Calculated properties

Cl-terminated α-cristobalite SiO2(101) (4.9 Cl nm⁻²), etch step (*O)3SiCl + HF(g) + HF(g) → (*O)2SiClF + *OH + HF(g) (HF breaking the Si-O back bond, with a second HF as the proton's relay), simulation box with 1.63 nm² in-plane area by HSE06-D3(BJ)//r2SCAN+rVV10 with a ωB97M-V cluster correction (remark: not checked against measurements) -> E(slab with both reactants co-adsorbed) − E(slab) − ΣE(isolated molecules) -0.53 eV, ΔE (separated reactants → separated products) 0.61 eV, energy change on forming the adsorbed products from the separated reactants 0.43 eV
m-hafnium oxide, C–Mg defect pair (C_O–Mg_Hf), charge -1, spin 1/2, on the O site with 3 Hf at a mean 2.08 Å, about C1 symmetry, nucleus: Hf with 6 O at 2.08 to 2.31 Å and 1 C at 2.21 Å, 2.21 Å from the atom with the most spin by DD-PBE0 on HSE06 geometries (remark: this charge is never the stable one; the isotropic part lacks core polarization) -> isotropic component of the ¹⁷⁷Hf hyperfine tensor 18.9 MHz, ¹⁷⁷Hf anisotropic hyperfine parameter b (A∥ = a + 2b) 1.89 MHz
gaseous SnCl(OH), name: chloro(hydroxo)tin by binary-encounter-Bethe (BEB) theory on Hartree-Fock orbitals with an ωB97M-V threshold (remark: this method missed its lab check) -> maximum total electron ionization cross section σ_max 8.58 Å²
hydroxylated monoclinic ZrO2(-111), with 4.5 bridging OH per nm², C atom (bonded to H and 2 C; one of 4 alike) of intact adsorbed HfCp2Cl2, coverage 0.75 per nm² by r2SCAN on r2SCAN+rVV10 geometries (remark: partly dissociated, with a bond stretched by over 18%; at best metastable, as a reacted form is lower; a bond of the surface opens) -> ground-state QTAIM charge of C -0.02 e, final-state Bader charge of C, including the core-hole charge -1.25 e, adsorbate Bader electron gain in the core-hole state (overstates charge transfer) 0.13, CLS_max − CLS_min for C 1s over like atoms (initial state) 0.06 eV
transition state 1 of the reaction in which water, aided by H3PO4, splits the Si–O bond of the SiO2 cluster model Si(OH)3-OSi(OH)2F in aqueous solution, 3 further explicit waters, etchant at 1 mol/L, associative path; at this point: Si-O forms by ωB97M-V/SMD//B3LYP-D4 -> Si-O Wiberg bond order (bond to the leaving group) 0.68, IAO atomic charge at the Si centre 1.91 e, net atomic charge of the leaving O from IAO population analysis -1.02 e, WBI of the forming Si–O bond 0.25
cubic indium oxide, Ir at the In position, at the In site with 6 O neighbors (average distance 2.18 Å), spin moment 3 μB in the +3 charge state and 2 μB in the +2 charge state by r2SCAN (remark: one charge would lose its carrier to a band; the host itself traps this carrier about as well; this method missed its lab check) -> E(3+/2+) - E_VBM -0.03 eV, E_CBM - E(3+/2+) 1.70 eV
β-silicon nitride, Ir at the Si position, charge 0, spin 1/2, about Cs symmetry, nucleus: Ir with 5 N at 1.86 to 2.49 Å, part of the defect and with the most spin by DD-PBE0 on HSE06 geometries (remark: transition-metal guests' couplings missed their lab check; much of the isotropic part may be the PAW potential's error; the PAW potential made test molecules' isotropic parts too large; the orbital term is left out, and may be large; the isotropic part lacks core polarization) -> A_iso(¹⁹³Ir) -55.2 MHz
GaN(10-10) with 1 ML NH2 atop surface Ga and 1 ML H atop surface N (one per site), band of the N-H stretch of hydrogen-bonded NH2 bonded to Ga (one mode per cell) at the reacting site after the step N-H* + SiMe3(NMe2) → N-SiMe3* + HNMe2, computational cell 1.0 nm² in area by r2SCAN+rVV10 (remark: the product may have lower forms) -> average length of the stretching bonds 1.021 angstrom, Cartesian spring constant between the bonded atoms along the internuclear axis 38.6 eV/Å², H···N hydrogen-bond length 2.19 angstrom
H-decorated V_O near the interface between amorphous SiO2 and the (-201) face of β-Ga2O3, at a depth of 1.0 Å inside the β-Ga2O3, measured from interface 1 by TASK (remark: one site in one model; a metastable level in HSE06; the passivant doesn't stay bonded at the defect; the defect moves or rebonds away from this site; its depth differs with its charge; the same calculation in HSE06 missed its lab check) -> (+2/+1) charge transition level above the VBM of β-Ga2O3 1.53 eV
gaseous Sn(iPr)(NMe2), name: (dimethylamido)(isopropyl)tin by binary-encounter-Bethe (BEB) theory on G0W0 levels//ωB97X-D3(BJ) (remark: not checked against measurements) -> total cross section for ionization by electron impact at 8 eV 0.0461 Å², total cross section for ionization by electron impact at 10 eV 0.971 Å², total cross section for ionization by electron impact at 12 eV 2.13 Å², total cross section for ionization by electron impact at 15 eV 4.65 Å², total cross section for ionization by electron impact at 20 eV 9.85 Å², total cross section for ionization by electron impact at 30 eV 16.9 Å²
H2* → 2 H* on acac-precovered Rh(211) (2.2 acac/nm²), 1.78 nm² cell, acac: acetylacetonate by harmonic transition-state theory on rev-vdW-DF2 (remark: this method missed its lab check on clean surfaces' barriers; it may split as it lands) -> log10 k_f(200 °C) in s⁻¹ 13.0, log10 k_f(300 °C) in s⁻¹ 13.1, log10 k_f(400 °C) in s⁻¹ 13.1
aqueous-phase reaction of H3PO4 with Si(OH)2(OSiH3)(CH2CH2CF3) to form Si(OH)2(CH2CH2CF3)(OP(O)(OH)2) and SiH3(OH), 1 molar in pure water, molecules treated as undissociated, explicit solvent omitted by DLPNO-CCSD(T)/CBS//B3LYP-D4 plus ωB97M-V/SMD solvation (remark: checked against only a few measurements) -> reaction free energy at 25 °C 11.6 kJ mol⁻¹
reaction AlH2(EtCp)* → AlH2* + (EtCp)* on Al/Co-terminated CoAl(110) by rev-vdW-DF2 (remark: this method missed its lab check; an adsorbate's ring lies on the surface, and has nearly left its metal; the saddle has no imaginary mode on a rigid slab) -> activation barrier relative to the adsorbed reactant 0.61 eV
SiC (P63mc), wurtzite structure, in shear on (0001) along [2-1-10], other stresses relaxed by PBEsol (remark: not checked against measurements) -> engineering shear strain γ_m corresponding to the stress maximum 31.5 %
clean CoO(100) slab, reaction CoCl2(PMe3)* + 2 H* (on O) → Co vacancy holding 2 H + CoCl2(PMe3)(g) at a top Co atom (originally bonded to 5 O), periodic surface cell, 1.42 nm² in area by HSE06-D3(BJ)//r2SCAN+rVV10 (remark: not checked against measurements; a structure isn't fully relaxed; another spin state is close in energy; includes a rearrangement of the surface) -> etch product desorption energy 3.14 eV
gaseous SiH(NHtBu), name: (tert-butylamido)hydridosilicon by G0W0@ωB97X-D3(BJ)//ωB97X-D3(BJ) -> vertical ionization energy from occupied level 1 (counted from the HOMO, degenerate levels as one) 8.6 eV, vertical ionization energy from occupied level 2 (counted from the HOMO, degenerate levels as one) 9.9 eV, vertical ionization energy from occupied level 3 (counted from the HOMO, degenerate levels as one) 11.8 eV, vertical ionization energy from occupied level 4 (counted from the HOMO, degenerate levels as one) 12.4 eV, vertical ionization energy from occupied level 5 (counted from the HOMO, degenerate levels as one) 13.5 eV, vertical ionization energy from occupied level 6 (counted from the HOMO, degenerate levels as one) 14.2 eV
amorphous ternary oxide containing indium and gallium in a mole ratio of 3 to 1, In atom (bonded to 6 O at 2.01 to 2.37 Å), pristine structure from quench run 6 by HSE06 on r2SCAN geometries (remark: such values missed their lab check, which had only other elements; a learned potential made the glass) -> ¹¹⁵In C_Q -259 MHz
alpha-alumina (No. 167), C–Ga defect pair (C_Al–Ga_Al), charge +2, spin 1/2, about C1 symmetry, nucleus: O with 3 Al at 1.77 to 1.87 Å, 2.74 Å from the atom with the most spin by r2SCAN on HSE06 geometries -> nuclear quadrupole coupling constant of ¹⁷O 3.71 MHz, Voronoi spin population of the atom 0.029 electrons
interstitial H in amorphous Ga-Zn-O with an Ga/Zn atomic ratio of 1/5, number of atoms: 150, sample index: 5 by r2SCAN + transition-state theory (remark: a learned potential made the glass; not checked against measurements) -> hydrogen/deuterium diffusion coefficient ratio, D_H/D_D, at 100 °C 1.2, hydrogen/deuterium diffusion coefficient ratio, D_H/D_D, at 200 °C 1.2, hydrogen/deuterium diffusion coefficient ratio, D_H/D_D, at 300 °C 1.2, hydrogen/deuterium diffusion coefficient ratio, D_H/D_D, at 400 °C 1.3
AlH3(N(CH3)3) adsorbed on Al-terminated Ni2Al3(10-11) by rev-vdW-DF2 (remark: this method missed its lab check) -> adsorption energy ΔE_ads (exothermic negative) -2.08 eV, formation energy relative to Al(s), CH4(g), NH3(g) and H2(g) 0.53 eV
an NbOI2-type monolayer of HfOF2, relaxed from a polar start by r2SCAN (remark: not checked against measurements; it has no polar well) -> lattice constant along the metal-oxygen chain axis 3.933 angstrom, lattice constant along the halide-bridged axis 6.642 angstrom, out-of-plane distance Δz between the two surface atomic planes 2.56 angstrom, dimerization amplitude Δd, long minus short M–M distance across the halogen bridges 0.000 angstrom
solid W(C14H25N2)2O2 (C14H25N2 has SMILES CC(=NC1CCCCC1)[N-]C1CCCCC1), molecular crystal, space group Pna21, 4 formula units per primitive cell, hypothetical packing copied from the Mo analogue by r2SCAN+rVV10//rev-vdW-DF2 (remark: the same calculation in rev-vdW-DF2 missed its lab check on differences between like compounds) -> ΔE_sub (static, no vibrations) 192.5 kJ mol⁻¹, ΔH_subl at 298 K (est., static energy less 2RT) 187.6 kJ mol⁻¹
amorphous In-Zn oxide (In:Zn = 1:2), O atom (of a hydroxyl; neighbours Zn at 1.99 Å (which has 4 O), In at 2.23 Å (6 O), In at 2.35 Å (5 O); H at 0.980 Å; 0.98 Å from the defect) at interstitial H (charge -1; as a hydroxyl; nearest metals Zn at 2.2 Å, Zn at 2.2 Å, Zn at 2.6 Å, In at 2.7 Å and In at 2.9 Å) by HSE06 on r2SCAN geometries (remark: such values missed their lab check; a learned potential made the glass; it may ionize in a larger cell; metals trap two of the electrons, and in HSE06 such forms are almost never as stable as charge +1) -> ¹⁷O QCC (C_Q) -5.62 MHz, EFG tensor asymmetry 0.23
Si–C bond breaking by HF2⁻ ions in aqueous solution for SiF3–CH2OH, a cluster model of an unexposed or plasma-treated low-k dielectric film, associative pathway, 3 additional explicit waters, etchant concentration 1 mol/L by ωB97M-V/SMD//B3LYP-D4 (remark: this method missed its lab check; no saddle was found, so a constrained structure stands in for it) -> electronic energy change from the separated reactants to the first transition state (forming the Si-F bond) -29.5 kJ mol⁻¹
amorphous In-Ga oxide (In:Ga = 2:1), O atom (bonded to 4 In and 1 Ga; 2.94 Å from the defect) at interstitial H (charge -1; as H on metal; nearest metals Ga at 1.6 Å, In at 2.1 Å, In at 2.6 Å, In at 3.2 Å and In at 3.5 Å) by r2SCAN (remark: not checked against measurements; a learned potential made the glass; usually not the lowest form at this charge; without the cell's charged background, about 0.2 eV higher per unit of positive charge; with the core hole its sign may differ) -> O 1s binding energy shift in the initial-state approximation, relative to the O mean in the pristine film -0.34 eV, initial-state ΔBE(O 1s) vs. the same atom without the defect 0.09 eV
initially bare rutile SnO2(110), after adsorbing 7.0 HBr per nm², removal of one surface atom as SnBr4(g), 1.29 nm² cell by r2SCAN+rVV10 (remark: not checked against measurements; a rebuilt layer, which a real surface needn't reach; an upper bound; sensitive to the slab's thickness) -> minimum removal energy over the sites sampled, any ligands coming from the surface 3.44 eV
low-density a-InGaZnO4 (ρ = 4.75 g/cm³), Zn atom (with a share of the trapped electrons; neighbours O at 1.97, 2.06 and 2.10 Å; nearest metal Ga at 2.45 Å; 2.72 Å from the defect) at interstitial H (charge -1; as a hydroxyl; nearest metals Zn at 2.6 Å, Zn at 2.7 Å, In at 3.0 Å, Ga at 3.5 Å and In at 3.8 Å) by LAK on r2SCAN geometries (remark: such values missed their lab check; a learned potential made the glass; the structure isn't a minimum in HSE06; metals trap two of the electrons, and in HSE06 such forms are almost never as stable as charge +1; includes a lasting rearrangement of the glass) -> ⁶⁷Zn NMR quadrupolar coupling parameter C_Q 24.6 MHz, EFG tensor asymmetry 0.72
a shorted capacitor of polar (Pca21) Hf0.5Zr0.5O2 (001) between N-ended TiN(111) electrodes, 8 cation planes thick, ordered alloy, rock-salt TiN strained to fit the film, abrupt single-domain model, polarization counted from cubic fluorite, with 1/2 O added and 1/2 H added for each outermost cation at its top interface, polarized toward the top interface, at the interface that the polarization points toward by r2SCAN+rVV10 (remark: not checked against measurements; an electrode reconstructed) -> out-of-plane separation Δz between the film's outermost cations and the electrode's terminating plane 3.59 angstrom, buckling of the first electrode layer 0.34 angstrom, electrode Bader charge (half nearest the interface) 0.67 e/nm², average Bader charge of the film's outermost H atoms 0.45 e, average Bader charge of the film's outermost O atoms -1.28 e, furthest extent of the film's hydrogen beyond its last cation layer towards the electrode 3.18 angstrom
amorphous phase of In-Ga-Zn-O with 1:1:2 cation stoichiometry, O atom (bonded to 2 In, 1 Ga and 1 Zn at 1.91 to 2.17 Å), pristine structure from quench run 7 by HSE06 on r2SCAN geometries (remark: such values missed their lab check; a learned potential made the glass) -> ¹⁷O QCC (C_Q) -1.11 MHz
gas-phase protonolysis CuI + CH3CH(CH3)OH → Cu(CH3CH(CH3)O) + HI by collision-limit rate theory on PBE0-D3(BJ)//ωB97X-D3(BJ) (remark: the same calculation in ωB97M-V missed its lab check on rates; no saddle was found, and the real rate may be far lower; the pair may be trapped as a complex) -> upper bound on log10(k_∞/cm³ molecule⁻¹ s⁻¹) at 100 °C -33.5, upper bound on log10(k_∞/cm³ molecule⁻¹ s⁻¹) at 200 °C -28.6, upper bound on log10(k_∞/cm³ molecule⁻¹ s⁻¹) at 300 °C -25.4, upper bound on log10(k_∞/cm³ molecule⁻¹ s⁻¹) at 400 °C -23.1
the reaction TiCpCl3* → TiCl3* + (Cp)* on Al-terminated Al3Ti(110) precovered with 5.0 C2H5 per nm², 1.4 nm² cell by rev-vdW-DF2 (remark: the program warned about an electronic state; the layer rearranges into a higher form than its reference, and a lower one may exist; a lower path, on which other bonds change too, may exist) -> d_TS(Ti-C), breaking bond 3.37 angstrom, rigid-slab imaginary frequency at the first-order saddle point, given as a positive number 81 cm-1, ZPVE correction to the forward barrier height -0.13 eV
MgSe4Zn3 (No. 215), C at the Zn position, ordered phase of the alloy by r2SCAN with HSE06 band edges -> maximum stable charge state, q_max 2 e